Simulation summary

Crystal	Space group	Case	Functional	Remark	Photon energy at which absorption reaches 1 per μm with spin-orbit coupling [eV]
Cd₂Zn₂TeSe₃	#5	gap: G0W0, wavelength: 589, thickness: 500	r2SCAN with spin-orbit coupling, by independent particles and with the shift to G0W0's gap, where absorption reaches 1 per μm	-	1.84
CaBiO2Cl	P21/m	gap: G0W0, wavelength: 589, thickness: 500	r2SCAN with spin-orbit coupling, by independent particles and with the shift to G0W0's gap, where absorption reaches 1 per μm	by direct transitions alone, 0.32 eV above the indirect gap	5.44
cinnabar-type HgSe	-	gap: HSE06, wavelength: 589, thickness: 500	r2SCAN with spin-orbit coupling, by independent particles and with the shift to HSE06's gap, where absorption reaches 1 per μm	-	1.63